[r2SCAN] TiPt2Zn2 (space group Cmmm): interband ε2 (3 eV) = 14, interband ε2 (5 eV) = 12
[r2SCAN] Ca3Zn2In (space group #123): field gradient Vzz (Zn) = 1.49 ×10²¹ V/m², field gradient's asymmetry (Zn) = 0.00, quadrupole coupling size (Zn) = 4.40 MHz, highest NQR line (Zn) = 1.32 MHz, field gradient Vzz (In) = -6.84 ×10²¹ V/m², field gradient's asymmetry (In) = 0.00
[r2SCAN] Mg14GaSn (space group #123): mean Bader basin volume (Mg) = 17.3 Å³, mean Bader basin volume (Ga) = 53.2 Å³, mean Bader basin volume (Sn) = 56.6 Å³
[r2SCAN] Dy3GaO6 (space group #36): energy of formation = -3.49 eV/atom